{"formula": "NbSe5Ta", "sg": "Pm", "xc": "DFT-PBEsol", "remark": "doubtful: it includes the strain energy of another functional's geometry", "E_form [eV per atom]": -0.37}